## Nb5WMn4 in P4/mmm, (110) surface, 8.7 Å film
DFT-r2SCAN results
net moment: 0.57 μB/atom

## Co2Ni2Cu in P-3m1, no. 164, (10-10) facet, 8.5 Å film
optPBE-vdW results
net moment: 0.90 μB/atom

## SrCuNiF6 in C2, no. 5, (100) facet, 5.4 Å film
DFT-PBEsol results
remark: doubtful: two programs disagree under PBEsol
net moment: 0.33 μB/atom

## MnV2S6 in C2/m, no. 12, ultrathin sheet, 1 layer
HSE06+D3(BJ) results
remark: doubtful
net moment: 0.08 μB/atom

## MnFe2Ni in P3m1, (11-20) surface, 7.3 Å film
DFT (LDA) results
net moment: 2.40 μB/atom

## Pt3Ni2Au in P4/mmm, no. 123, (110) facet, 3.9 Å film
DFT-r2SCAN results
net moment: 0.53 μB/atom

## FeCo3Ni2 in P-1, no. 2
DFT-PBEsol results
net moment: 1.44 μB/atom

## Mn4FeNi5 in C2/m
DFT-PBEsol results
net moment: 2.07 μB/atom

## CoC4N2H4Cl2 in Cmmm, no. 65
r2SCAN+rVV10 results
net moment: 0.23 μB/atom

## Fe3B in Pnma, no. 62
HSE12s results
net moment: 2.03 μB/atom

## MnFe3Co in Cm, no. 8
DFT-HSE06 results
net moment: 2.70 μB/atom

## La4NiPt5Mn2Si8 in Fmm2, no. 42
N12 results
net moment: 0.26 μB/atom

## HfMnIr2 in Fm-3m, no. 225
r2SCAN+rVV10 results
net moment: 1.25 μB/atom

## Co3Al2Si in P4/mmm, no. 123, (110) facet, 5.9 Å film
HISS results
net moment: 0.66 μB/atom

## MoVPt2Se8 in P2, no. 3, ultrathin sheet, 1 layer
r2SCAN+rVV10 results
remark: doubtful
net moment: 0.08 μB/atom

## AmP in Fm-3m, (001) surface, 14.0 Å film
MS-B86bl results
net moment: 3.00 μB/atom

## V2IrTe6 in C2/m, no. 12
DFT-PBEsol results
net moment: 0.33 μB/atom

## CrAl2, (001) film, about 12 Å thick, with Mg for the outermost Al
HSEsol results
net moment: 1.13 μB/atom

## GdPtSi, (110) thin film, about 7 Å thick, with Au for the outermost Pt
DFT-r2SCAN results
net moment: 2.45 μB/atom

## FePtCu2 in I-4m2, no. 119, (100) facet, 5.5 Å film
DFT-PBEsol results
net moment: 0.85 μB/atom

## MgMnPd6 in I4mm, no. 107, (100) facet, 9.7 Å film
AM05 results
net moment: 0.59 μB/atom

## Hf3V3Nb2Co4 in I4/mmm, no. 139
DFT-r2SCAN results
remark: doubtful: it relaxed to a cell whose proportions differ from the given one's by over 8%
net moment: 0.60 μB/atom

## RhCo2Ni2Al5 in P4/mmm, no. 123, (101) facet, 11.2 Å film
DFT-r2SCAN results
net moment: 0.19 μB/atom

## TiMnRhGe in F-43m, no. 216, (110) facet, 12.6 Å film
BEEF-vdW results
net moment: 0.21 μB/atom